First-principles data

* hexagonal Ti3Se4 (P63/m), N_Se (6-fold site), substituted fraction x = 1/16: r2SCAN+D3(BJ)-ATM substitution energy 0.67 eV
* tetragonal Sn4AgPt3Sr2 (P-4m2), Ni_Pt (4-fold site), substituted fraction x = 1/12: r2SCAN substitution energy 1.25 eV
* TaNbAsP (Cc), Ge substituting for As (site 1 of 2), 1 in 8: HSE06 substitution energy 1.13 eV
* tetragonal Y4CSn2 (I4/mmm), Ga_Sn, substituted fraction x = 1/10: r2SCAN substitution energy 1.08 eV